DFT results

W$_2$Si in Fddd, No. 70, gallium on the silicon site, 1 out of 12
functional: vdW-DF3-opt2
remark: doubtful: it includes the strain energy of another functional's geometry
substitution energy: 1.19 eV

GaCuBeSe$_3$(010) in Cm, No. 8, 3.8 Å thick layer
functional: HSE06 hybrid DFT
surface energy per unit area: 0.28 J/m^2

ordered BeS$_{0.5}$Se$_{0.5}$ in P$\bar{4}$m2, No. 115, phosphorus on the sulfur site, 1 out of 16
functional: HSE06 hybrid DFT
a: 3.548 angstrom
c-axis length: 4.979 angstrom
mean dopant–neighbour distance over the 4 closest atoms: 2.179 angstrom
change in average atomic volume: 0.275 %

MnTiO$_4$ in P2$_1$/c, No. 14
functional: rMS-RPBEl
largest atomic spin magnetic moment: 2.675 μB

ReSi5N8 in P1, middle pair
functional: HSE06 hybrid DFT
a: 5.777 angstrom
b: 7.780 angstrom
c-axis length: 7.761 angstrom
d$_{min}$(Re–Re): 2.657 angstrom

LiNbO3-type ZnGeO$_3$, rhodium on the germanium site, 1 out of 8
functional: DFT (PBEsol)
substitution energy: 3.37 eV

RhIrY$_5$O$_{12}$ in C2, No. 5
functional: SevenNet-0 (machine-learned potential)
bulk modulus B$_0$: 141 GPa

Sc$_2$C in P$\bar{3}$m1, No. 164, lanthanum on the scandium site, 1 out of 18
functional: r2SCAN meta-GGA
a: 3.348 angstrom
c-axis length: 5.700 angstrom
mean dopant–neighbour distance over the 3 closest atoms: 2.576 angstrom
change in average atomic volume: 2.232 %

NiAs-type NbS
functional: DFT (PBEsol)
E$_f$: -1.12 eV/atom

Hf3ZrN in Pm-3m
functional: SevenNet-0 (machine-learned potential)
volume: 19.0 A^3/atom

ordered Al$_2$Se$_{1.5}$S$_{0.5}$Te in Cm, No. 8
functional: PET-OMAD-S+D3(BJ) (machine-learned potential)
Voigt–Reuss–Hill shear modulus: 21.02 GPa
isotropic Young's modulus in the Voigt–Reuss–Hill (VRH) scheme: 50.38 GPa
highest phonon frequency at q = 0 for the cell used in the calculation: 454.6 cm⁻¹
formation energy referenced to the I41md phases of Al$_2$Se$_2$Te and Al$_2$S$_2$Te: -0.030 meV atom⁻¹
Poisson's ratio (Voigt–Reuss–Hill average): 0.199
speed of sound (longitudinal, polycrystalline): 3.677 km s⁻¹

PdHf$_2$Si$_2$(100) in C2/m, No. 12, 17.9 Å thick layer
functional: HSE06 hybrid DFT
remark: doubtful: it includes the strain energy of another functional's geometry
surface energy per unit area: 2.18 J/m^2